With r2SCAN+D3(BJ), we obtain for InAlN₂ (space group P4̄m2) (+1% uniaxial strain parallel to [100]) a total energy per atom referenced to zero strain of 0.933 meV per atom and a longitudinal stress in uniaxial tension (+) or compression (−) of 2.312 GPa. Calculations on Mg₂Si (magnesium silicide) (space group Fm3̄m) (-1.2% uniaxial strain parallel to [001]) with PBEsol yield a total energy per atom referenced to zero strain of 1.073 meV per atom and a longitudinal stress in uniaxial tension (+) or compression (−) of -1.355 GPa.